With harmonic transition-state theory on r2SCAN+rVV10//rev-vdW-DF2, we obtain for the reaction Mo(C6H6)2* → Mo(cyclo[CCHCHCHCHCH])(C6H6)* + H* on Si-terminated tetragonal MoSi2(112) precovered with 4.8 I per nm² (1.65 nm² cell) (remark: the same calculation in rev-vdW-DF2 missed its lab check on clean surfaces' barriers; the surface itself rearranges; the layer rearranges into a higher form than its reference, and a lower one may exist; any barrier to entering the layer is left out; only an estimate, as no saddle converged; may be too fast, as any rise to the separated fragments isn't counted) a log10 of the reaction probability per collision from the gas (300 °C, if the layer doesn't block it) of -2.3.